First-principles data

Ge(001)-(2×1):H surface, apart from the reacting sites, reaction H* + Cl* → HCl(g) (recombinative desorption) at the two atoms of one dimer (Ge-H and Sn-Cl), in-plane supercell area 2.56 nm²
functional: rev-vdW-DF2//r2SCAN+rVV10
remark: not checked against measurements
energy of reaction to the separated products: 1.53 eV
energy of reaction to the adsorbed products (desorption not included): 1.34 eV
product desorption energy: 0.19 eV

decomposition of adsorbed Ta(NH2)Cl to adsorbed Ta(NH)Cl and adsorbed H on the nitrogen-terminated (10-11) face of ε-TaN
functional: rev-vdW-DF2
remark: this method puts whole depositions too far uphill
surface reaction energy ΔE, each adsorbate in its own cell: -0.98 eV

CH3C(CH)C(CH2)(CH3)O* → CH3C(C)C(CH2)(CH3)O* + H* on Ru(0001)
functional: optB88-vdW//rev-vdW-DF2
remark: not checked against measurements
surface reaction energy ΔE, each adsorbate in its own cell: -0.53 eV

reaction cyclo[C(CC)CCHCHCH]* → cyclo[CCCHCHCH]* + C2* on Al/Ir-terminated IrAl(110)
functional: optB88-vdW//rev-vdW-DF2
remark: not checked against measurements
surface reaction energy ΔE, each adsorbate in its own cell: 0.22 eV